Computed values

1. SrScAgS3 (#63), on the lattice of SrScAgSe3: r2SCANh calculated E_g 2.45 eV
2. SrIn3 (#166): r2SCAN+D4 calculated E_g 0.00 eV